compound, case, functional, remark, result
"hydroxylated α-cristobalite SiO2(101) (single silanols, 4.9 OH/nm²)", "reaction O-WF5* + MeNH2 → O-WF4(NHMe)* + HF (co-reactant's ligand exchange; following O-H* + WF6 → O-WF5* + HF; the grafted W is bonded to one O of the surface), periodic cell with a 1.63 nm² cross section", RPBE//r²SCAN+rVV10, r2SCAN+rVV10 missed its lab check on barriers; a higher saddle may lie on the way, barrier height ΔE‡ referenced to the adsorbed reactant state 0.54 eV; energy of the activated complex with the isolated reactants taken as zero 0.50 eV; backward barrier from an intermediate 0.53 eV; maximum rise in energy from any state to a later one on the full reaction and desorption profile 0.54 eV
"amorphous Si2N2O with 1.7 × 10¹⁴ NH2/cm², 3.4 × 10¹⁴ OH/cm² and 3.4 × 10¹⁴ NH/cm²", "etch step (*NH)2(*O)SiF + HF(g) + HF(g) → (*NH)(*O)SiF2 + *NH2 + HF(g) (HF breaking the Si-N back bond, with a second HF as the proton's relay), initial-state bond distances at the Si site: 1.59 Å to F, 1.64 Å to O, 1.69 and 1.71 Å to N, with the 1.71 Å bond breaking, surface cell of 1.18 nm²", HSE06-D3(BJ)//r²SCAN+rVV10, "r2SCAN+rVV10 missed its lab check on barriers; a higher saddle may lie on the way; a proton is already shared or passed in the adsorbed state; its edge-sharing tetrahedra may be unusually reactive; one patch of a glass that a learned potential made; one site of one small amorphous model; the saddle covers only a later part of the step; the saddle covers only part of the step; the surface is metastable, as it has a lower form", ΔE‡ relative to the adsorbed reactants 0.90 eV
Ge(001)-2x1:H, "reaction SnH4(g) + H* → SnH3* + H2(g) (exchange with a surface group; the two bonds swap partners) at a surface Ge atom, 2.56 nm² slab cell", HSE06-D3(BJ)//r²SCAN+rVV10 with a CCSD(T) cluster correction, not checked against measurements, "forward reaction barrier from the adsorbed state 2.02 eV; ΔE‡ measured from the infinitely separated reactants 1.67 eV; reverse activation barrier measured from the adsorbed final state 2.45 eV; maximum uphill energy along the full pathway through desorption, from any state to any later one 2.02 eV"
4H-SiC(000-1) with a monolayer of H (one on each outermost C atom), "etch step (*Si)3CH + NF2(g) → (*Si)3C• + NHF2(g) (NF2• taking H), periodic slab with a lateral area of 0.98 nm²", rev-vdW-DF2//r²SCAN+rVV10, r2SCAN+rVV10 missed its lab check on barriers; on the hexagonally stacked one of this polytype's two terraces; semilocal DFT tends to lower or remove radicals' barriers, "ΔE‡ relative to the adsorbed reactants 0.70 eV; transition-state energy minus the sum of the isolated reactant energies 0.54 eV; largest forward energy span between any two states of the reaction profile, including desorption 1.25 eV"
unpassivated MgO(100) surface, "ligand transfer O* + BBr3 → O-BBr2* + Br*, which hands Br to a top Mg atom (originally bonded to 5 O), lateral cell area of 1.41 nm²", HSE06-D3(BJ)//r²SCAN+rVV10, not checked against measurements; the ligand ends on another atom; the saddle may be that of another motion, "intrinsic barrier from the adsorbed state 0.79 eV; relative energy of the transition state, with the separated reactants as zero -2.01 eV; E_b,rev 0.08 eV"
monoclinic HfO2(-111) hydroxylated to 2.3 terminal OH/nm² and 2.3 bridging OH/nm², "reaction O-SiH3* + H2O → O-SiH2(OH)* + H2 (co-reactant's ligand exchange; following O-H* + SiH3(NiPr2) → O-SiH3* + HNiPr2; the grafted Si is bonded to two O of the surface), periodic cell with a 1.31 nm² cross section", HSE06-D3(BJ)//r²SCAN+rVV10, r2SCAN+rVV10 missed its lab check on barriers; a higher saddle may lie on the way; the barrier may be largely the molecule's release from another site, barrier height ΔE‡ referenced to the adsorbed reactant state 1.23 eV; energy of the activated complex with the isolated reactants taken as zero -0.09 eV
β-Si3N4(0001) slab with 6.0 NH2 and 6.0 NH surface sites per nm², "reaction Ta-N-H* + AlCl3 → Ta-N-AlCl2* + HCl (next cycle's ligand exchange; following N-H* + TaCl5 → N-TaCl4* + HCl and then N-TaCl4* + NH3 → N-TaCl3(NH2)* + HCl and then N-TaCl3(NH2)* + NH3 → N-TaCl2(NH2)2* + HCl and then N-TaCl2(NH2)2* + NH3 → N-TaCl(NH2)3* + HCl and then N-TaCl(NH2)3* + NH3 → N-Ta(NH2)4* + HCl; the grafted Ta is bonded to one NH of the surface), periodic cell with a 1.50 nm² cross section", RPBE//r²SCAN+rVV10, r2SCAN+rVV10 missed its lab check on barriers; a higher saddle may lie on the way; a lower path may exist, "energy barrier from an intermediate 1.45 eV; energy of the activated complex with the isolated reactants taken as zero -0.34 eV; reverse activation barrier, highest minimum-to-saddle-point rise 1.06 eV"
H-terminated Si(111), "reaction Ge2H6(g) + H* → GeH3* + GeH4(g) (exchange with a surface group; the molecule's Ge atom gives one of its own H atoms to the leaving group, and takes the surface's) at a surface Si atom, 1.15 nm² slab cell", RPBE//r²SCAN+rVV10, not checked against measurements; the saddle covers only part of the step, "reaction barrier, largest energy increase from a minimum to a saddle 1.47 eV; back-reaction barrier (largest minimum-to-saddle climb) 1.42 eV"
GaSb(110) (clean surface), "etch step *SbH + HCl(g) → Cl (on 1 Ga) + *SbH-H (HCl splitting its H-Cl bond; once the site has reacted with 1 HCl), periodic slab with a lateral area of 1.58 nm²", r²SCAN+rVV10, not checked against measurements, ΔE‡ relative to the adsorbed reactants 0.76 eV; transition-state energy minus the sum of the isolated reactant energies 0.12 eV; E_a (reverse) 0.61 eV
"F-covered monoclinic ZrO2(-111), 18.0 F atoms/nm²", "ligand transfer F* + Si(CH3)3(NMe2) → NMe2* + SiF(CH3)3, which hands NMe2 to a top Zr atom (originally bonded to 5 F and 3 O), lateral cell area of 1.33 nm²", r²SCAN+rVV10, "this method missed its lab check on barriers; a lower path may exist; the starting site has a lower form; the surface is metastable, as it has a lower form", "intrinsic barrier from the adsorbed state 1.16 eV; relative energy of the transition state, with the separated reactants as zero 0.53 eV; reverse reaction barrier with the products still adsorbed 0.83 eV; effective activation energy E_a,eff (largest uphill climb from any state to a later one, desorption included) 1.16 eV"
otherwise clean AlN(10-10) surface, "reaction Cl* + H* → HCl(g) (recombinative desorption) at two top atoms that face each other across a trough (Al-Cl and N-H), periodic cell with a 1.23 nm² cross section", RPBE//r²SCAN+rVV10, r2SCAN+rVV10 missed its lab check on barriers; no saddle was found, reaction barrier 2.66 eV
hydroxylated α-Al2O3(0001) surface with 15.3 nm⁻² of bridging OH, "reaction O-H* + SiF4 → O-SiF3* + HF (first ligand exchange), periodic cell with a 1.37 nm² cross section", RPBE//r²SCAN+rVV10, r2SCAN+rVV10 missed its lab check on barriers; a lower path may exist, "energy barrier, largest rise from a minimum to a saddle point 0.39 eV; energy of the activated complex with the isolated reactants taken as zero 0.72 eV; reverse activation barrier, highest minimum-to-saddle-point rise 0.54 eV; maximum rise in energy from any state to a later one on the full reaction and desorption profile 0.72 eV"
"hydroxylated (010) surface of β-Ga2O3 with terminal and bridging OH densities of 5.8 and 5.8 nm⁻², respectively", "reaction O-Sn(iPr)(NMe2)2* + H2O → O-Sn(iPr)(NMe2)(OH)* + HNMe2 (co-reactant's ligand exchange; following O-H* + Sn(iPr)(NMe2)3 → O-Sn(iPr)(NMe2)2* + HNMe2; the grafted Sn is bonded to one O and two OH of the surface), 1.37 nm² slab cell", rev-vdW-DF2//r²SCAN+rVV10, r2SCAN+rVV10 missed its lab check on barriers; a barrierless path may exist; a higher saddle may lie on the way; the barrier may be largely the molecule's release from another site; the reference surface relaxed to a lower form, forward reaction barrier from the adsorbed state 0.66 eV; ΔE‡ measured from the infinitely separated reactants -0.25 eV; reverse activation barrier measured from the adsorbed final state 0.34 eV
hydroxylated anatase TiO2(001) surface with a terminal OH density of 4.7 nm⁻², "reaction O-H* + Ti(C5Me5)(OMe)3 → O-Ti(OMe)3* + C5Me5H (first ligand exchange), 1.28 nm² slab cell", r²SCAN+rVV10, this method missed its lab check on barriers; a barrierless path may exist; a lower path may exist, "forward reaction barrier from the adsorbed state 1.39 eV; ΔE‡ measured from the infinitely separated reactants 0.00 eV; reverse activation barrier measured from the adsorbed final state 0.63 eV; maximum uphill energy along the full pathway through desorption, from any state to any later one 1.39 eV"
"hydroxylated wurtzite ZnO(0001), with 5.6 bridging OH per nm²", "reaction O-Ga(NMe2)2* + H2O → O-Ga(NMe2)(OH)* + HNMe2 (co-reactant's ligand exchange; following O-H* + Ga(NMe2)3 → O-Ga(NMe2)2* + HNMe2; the grafted Ga is bonded to one O and one OH of the surface), 1.08 nm² cell", HSE06-D3(BJ)//r²SCAN+rVV10, r2SCAN+rVV10 missed its lab check on barriers; a higher saddle may lie on the way; a lower path may exist; the barrier may be largely the molecule's release from another site; the polar slab has an unscreened field, forward reaction barrier from the adsorbed state 1.32 eV; ΔE‡ measured from the infinitely separated reactants 0.03 eV; reverse activation barrier measured from the adsorbed final state 0.59 eV
fluorinated (111)-oriented slab of bixbyite Y2O3 with 3.1 × 10¹⁴ fluorine atoms per cm², "ligand transfer F* + SiHCl(CH3)2 → Cl* + SiHF(CH3)2, which hands Cl to a top Y atom (originally bonded to 3 O and 3 F), lateral cell area of 1.94 nm²", r²SCAN+rVV10, this method missed its lab check on barriers; the reagent may bind far more strongly at the surface's O, "intrinsic barrier from the adsorbed state 1.02 eV; effective activation energy E_a,eff (largest uphill climb from any state to a later one, desorption included) 1.02 eV"
"zinc-blende ZnS(110), with one H2S for each top Zn, a third of them split into SH and H", "etch step *Zn + *SH + HCl(g) → *Zn-Cl + H2S(g) (HCl turning SH into H2S), 1.22 nm² cell", r²SCAN+rVV10, not checked against measurements; the reference surface relaxed to a lower form, "intrinsic barrier from the adsorbed state 0.43 eV; relative energy of the transition state, with the separated reactants as zero 0.06 eV; activation energy of the reverse reaction, measured from an intermediate 0.03 eV"
clean InN(11-20), "reaction GeH4(g) → GeH3* + H* (dissociative adsorption; GeH3 goes to the N atom and H to the In atom) at two bonded surface atoms (bare In and bare N), 1.40 nm² cell", ωB97M-V//r²SCAN+rVV10, r2SCAN+rVV10 missed its lab check on barriers, forward reaction barrier from the adsorbed state 0.70 eV; ΔE‡ measured from the infinitely separated reactants 0.16 eV; energy barrier of the reverse step 1.87 eV; overall kinetic barrier (largest cumulative energy climb between any state and a later one) 0.70 eV
Si0.5Ge0.5(100)-(2×1):H (one H per dimer atom), "etch step (*Si)GeH3 → *SiH + GeH2(g) (GeH2 leaving; once the site has reacted with 2 H2), 1.22 nm² cell, at the germanium atom that initially has bonds of 1.53, 1.53 and 1.54 Å to hydrogen and 2.40 Å to silicon and loses the 1.53 and 2.40 Å bonds", rev-vdW-DF2//r²SCAN+rVV10, r2SCAN+rVV10 missed its lab check on barriers; a lower path may exist; one random arrangement of the alloy; the products lie above the transition state; the saddle covers only part of the step, "activation energy barrier 1.27 eV; largest forward energy span between any two states of the reaction profile, including desorption 1.78 eV"
bare Co(0001), "reaction F* + SiMe3* → SiMe3F (ligand's removal by a reducing agent's fragment; following SiMe3F → SiMe3* + F*; the grafted Si is bonded to three Co of the surface), 0.84 nm² cell", rev-vdW-DF2//r²SCAN+rVV10, not checked against measurements; a lower path may exist, activation energy barrier (E_a) 0.93 eV
MgSiO3 (amorphous), "reaction Mg-O + H2 → Mg-H + H-O of one molecule with one Mg-O bond, for one 2.01 Å bond chosen for a low-energy transition state, attacked Mg bonded to 4 O, leaving O bonded to 1 Si and 3 Mg at 88°, 91° and 122° to that bond", PBE0-D3(BJ) on r²SCAN+rVV10 geometries, "barely checked against measurements; a learned potential made the glass; other bonds change too; probably about 0.2 eV too low, to judge by coupled cluster on molecules; the search is unsure in glasses with a metal; a higher saddle may lie on the way", barrier height from the molecule's lowest-energy configuration adjacent to the bond 0.75 eV
bare GaP(110), "etch step *GaF2 + F2(g) → *GaF2-F + F (on 1 P), where F is shared with Ga (F2 splitting its F-F bond; once the site has reacted with 2 F2), 1.25 nm² cell", RPBE//r²SCAN+rVV10, not checked against measurements; a barrierless path may exist; a higher saddle may lie on the way; a lower path may exist; a surface atom is also pulled from its site; the molecule first splits at other atoms; the saddle covers only a later part of the step, activation energy relative to the start of the reaction path 0.59 eV; transition-state energy minus the sum of the isolated reactant energies -5.26 eV
clean In2O3(111) slab with the bixbyite structure, "ligand transfer O* + SiF4 → O-SiF3* + F*, which hands F to a top In atom (originally bonded to 5 O), lateral cell area of 1.78 nm²", HSE06-D3(BJ)//r²SCAN+rVV10, not checked against measurements; a higher saddle may lie on the way; the ligand ends on another atom; the saddle covers only a later part of the step, "intrinsic barrier from the adsorbed state 0.56 eV; relative energy of the transition state, with the separated reactants as zero -0.73 eV"
a-InGaZnO4 with 6.9 OH/nm², "reaction O-BCl2* + H2O → O-BCl(OH)* + HCl (co-reactant's ligand exchange; following O-H* + BCl3 → O-BCl2* + HCl; the grafted B is bonded to one O and one OH of the surface), 1.16 nm² slab cell", ωB97M-V//r²SCAN+rVV10, r2SCAN+rVV10 missed its lab check on barriers; one patch of a glass that a learned potential made; the barrier may be largely the molecule's release from another site; the saddle covers only part of the step; the saddle may be that of another motion; the starting surface has a lower form, "reaction barrier, largest energy increase from a minimum to a saddle 0.65 eV; ΔE‡ measured from the infinitely separated reactants -0.36 eV"
bare silver (111) facet, "etch step CH3F(g) → CH3 (on 2 Ag) + F (on 3 Ag) (CH3F breaking its C-F bond), lateral cell area of 1.15 nm²", r²SCAN+rVV10, not checked against measurements, "intrinsic barrier from the adsorbed state 1.42 eV; relative energy of the transition state, with the separated reactants as zero 1.16 eV; E_b,rev 1.22 eV; overall barrier height, max(E_j − E_i) for state j after state i 1.42 eV"
"diamond(111), with one H on each top C atom", "etch step (*C)3CH + NF2(g) → (*C)3C• + NHF2(g) (NF2• taking H), 0.88 nm² cell", r²SCAN+rVV10, "this method missed its lab check on barriers; a state is metallic, and so sensitive to the k-mesh; semilocal DFT tends to lower or remove radicals' barriers", "ΔE‡ relative to the adsorbed reactants 0.88 eV; largest forward energy span between any two states of the reaction profile, including desorption 1.29 eV"